{"formula": "the aqueous cleavage of the Si-O bond of SiF2-O in the ring SiF2O(SiH2O)3 (a cluster model of SiO2) by acid hydrolysis with H3O⁺", "case": "3 further explicit waters, etchant at 1 mol/L, associative path", "xc": "ωB97M-V/SMD//B3LYP-D4", "remark": "this method missed its lab check; probably too high, as the hydronium must stay beside the bond", "Gibbs energy change ΔG for forming the prereaction complex from the separated reactants at 25 °C [kJ/mol]": 40.1, "ΔG of TS1 for Si-O bond formation at 25 °C with respect to the separate reactants [kJ/mol]": 75.8, "ΔG of the first intermediate (adduct) vs. separated reactants at 25 °C [kJ/mol]": 67.6, "Gibbs free energy of the second transition state (H transfer) relative to the separated reactants at 25 °C [kJ/mol]": 80.1, "ΔG of the second intermediate vs. separated reactants (adduct, 25 °C) [kJ/mol]": 70.2, "relative Gibbs energy of the third transition state (hydrogen transfer, 25 °C, separated reactants = 0) [kJ/mol]": 80.3}
{"formula": "CH3CH(CH3)OH(a) → CH3CH(CH2)OH(a) + H(a) on the Ir(111) facet", "xc": "RPBE//rev-vdW-DF2", "forward activation barrier from the adsorbed reactant [eV]": 0.91, "transition-state energy referenced to the vapor-phase reactant [eV]": 0.95}
{"formula": "uncovered (0001) face of ruthenium", "case": "C atom (in C2H5N; bonded to 3 H and N) of the adsorbed product of the step NMe2* → MeN=CH2* + H* (earlier: NMe2 is adsorbed alone), surface coverage 0.99 nm⁻²", "xc": "r²SCAN ΔSCF on r²SCAN+rVV10 geometries", "remark": "its lab check passed, but had no case like this; the product may have lower forms", "C 1s BE (vs. EF, one-point calibration to experiment) [eV]": 284.95}
{"formula": "B1 ZrN", "case": "migration of the Ta_Zr–V_Zr pair, path: the lowest for long-range travel", "xc": "GGA-PBEsol", "remark": "not checked against measurements", "migration barrier [eV]": 4.55}
{"formula": "amorphous InGaZnO4 with a low mass density of 5.53 g cm⁻³", "case": "Zn atom (bonded to 4 O at 1.92 to 2.03 Å), non-defective cell, melt-quench realization 8", "xc": "LAK on r²SCAN geometries", "remark": "such values missed their lab check; a learned potential made the glass", "⁶⁷Zn quadrupole coupling C_Q (eQV_zz/h) [MHz]": 9.4}
{"formula": "a-SiO2 with 4.1 F/nm²", "case": "butanethiol adsorbed, in-plane cell area 1.45 nm², pressure of the gas 10 Pa", "xc": "transition-state theory on r²SCAN+rVV10", "remark": "not checked against measurements; one patch of a glass that a learned potential made; the slab has a lower form", "log10 of the equilibrium fractional coverage by the intact molecule at 250 °C, ignoring reactions": -7.5}
{"formula": "CCHC adsorbed on Rh(211) precovered with 19.7 O per nm²", "case": "1.07 nm² cell", "xc": "r²SCAN+rVV10//rev-vdW-DF2", "remark": "the same calculation in rev-vdW-DF2 missed its lab check on clean surfaces; the surface itself rearranges; the energy of spin polarization is rev-vdW-DF2's; the layer rearranges into a higher form than its reference, and a lower one may exist; may include a further rebuilding of the surface; the slab's lower magnetic state isn't used", "E_form using CH4 gas and H2 gas as references [eV]": 5.88, "adsorption energy relative to that on the clean surface (positive = destabilized) [eV]": 2.30}
{"formula": "amorphous In-Ga oxide (In:Ga = 3:1)", "case": "O atom (neighbours Ga at 1.86 Å (which has 4 O), In at 2.13 Å (5 O), In at 2.21 Å (5 O); 2.43 Å from the defect) at an O vacancy (charge +2; the missing O was bonded to 3 In and 1 Ga; nearest metals In at 2.2 Å, Ga at 2.3 Å, In at 2.3 Å, In at 2.8 Å and Ga at 3.1 Å)", "xc": "r²SCAN with half a core hole", "remark": "such values missed their lab check; a learned potential made the glass", "O K-edge absorption onset shift relative to the same atom without the defect [eV]": 0.06, "O K-edge XAS centroid shift vs. the same atom in the defect-free structure [eV]": -0.10}
{"formula": "Si2H6(a) → SiH3SiH2(a) + H(a) on the Mo(111) facet", "xc": "optB88-vdW//rev-vdW-DF2", "remark": "not checked against measurements", "surface reaction energy ΔE, each adsorbate in its own cell [eV]": -1.45}
{"formula": "slab of Si(111) whose top-layer atoms are each capped with one H", "case": "etch step (*Si)GeH2(OH) → *Si(OH) + GeH2(g) (GeH2 leaving), 1.15 nm² slab model", "xc": "r²SCAN+rVV10", "length of the newly formed Si–O bond in the product [Å]": 1.66}
{"formula": "gas-phase dissociative ionization e⁻ + BBr3(PMe3) → BBr3 + PMe3⁺ + 2 e⁻", "xc": "r²SCAN-D4//ωB97X-D3(BJ)", "remark": "not checked against measurements", "thermodynamic threshold energy at 0 K [eV]": 9.06}
{"formula": "beta-Si3N4", "case": "Ta_Si, charge state +1", "xc": "PBEsol (partly with r²SCAN force constants) + T-matrix", "remark": "not checked against measurements; the defect's scattering is probably a little low; a weak resonance can come from the cell's size; this method makes the pure crystal's conductivity far too high", "frequency of resonant phonon scattering [THz]": 2.6}
{"formula": "Cl-doped SnO2 (P42/mnm, 1.04% of O sites substituted, 5.7×10²⁰ cm⁻³)", "case": "periodic array of neutral dopants, at the undoped r2SCAN lattice, a competing form, site symmetry m", "xc": "r²SCAN", "remark": "not checked against measurements", "energy relative to the preferred form with site symmetry mm2 [eV]": 0.00, "⟨dNN⟩ around Cl [Å]": 2.389, "minimum nearest-neighbor bond length d_min of Cl [Å]": 2.350, "largest distance from Cl to a nearest neighbor [Å]": 2.409, "Cl off-center displacement [Å]": 0.19}
{"formula": "Co(CH3C(O)CHC(CH2)O)/CoAl(110) (Al/Co termination)", "xc": "rev-vdW-DF2", "net Bader charge of the adsorbate [e]": -1.35, "ΔΦ_ads at an area of 0.91 nm² per adsorbate [eV]": -0.47, "highest-frequency harmonic mode of the adsorbate [cm⁻¹]": 3085}
{"formula": "the reaction CH3CCH2* → CH2CCH2* + H* on Ni-terminated δ-Ni2Si(100) (axes b < a < c)", "xc": "rev-vdW-DF2", "C-H separation at the saddle point for the dissociating bond [Å]": 1.80, "ν_imag of the transition state (magnitude, slab frozen) [cm⁻¹]": 527, "Q_ads^TS (Bader, net) [e]": -0.88, "E_ZPE(TS) − E_ZPE(IS) [eV]": -0.15}
{"formula": "peroxide-type STH defect (q = +2) in a-InGaZnO (In/Ga/Zn = 1/3/2)", "case": "on atoms no more than a few Å from an O site at the VB top that originally had 1.91 Å Ga–O, 1.94 Å Zn–O and 2.02 Å In–O bonds", "xc": "HSE", "remark": "a learned potential made the glass; not checked against measurements, and a related check on crystals missed; a single hole may be bound too weakly; one site in one model", "effective electron–electron correlation energy U [eV]": -0.55}